First-principles data

With optPBE-vdW, we obtain for AgCu2Hf2Pd (space group I4/mmm) a ΔEf of -0.31 eV per atom.